Computed values

- In diffusion along the symmetric tilt grain boundary of hcp Ru with boundary plane (10$\bar{1}$2) and tilt axis [1$\bar{2}$10]: PBEsol (remark: the same calculation in r2SCAN missed its lab check) relative stability of substitutional In (energy above the lowest-energy In state there) 0.00 eV, energy of the In–vacancy pair on the Ru lattice sites above the In ground-state configuration there 1.06 eV
- grain boundary diffusion of In along the Σ5 (210)[001] symmetric tilt grain boundary in fcc Rh: RPBE (remark: the same calculation in r2SCAN missed its lab check) relative stability of substitutional In (energy above the lowest-energy In state there) 0.00 eV, energy of the In–vacancy pair on the Rh lattice sites above the In ground-state configuration there 0.37 eV, ΔE of the In interstitial or interstitialcy vs. the most stable In configuration there 1.02 eV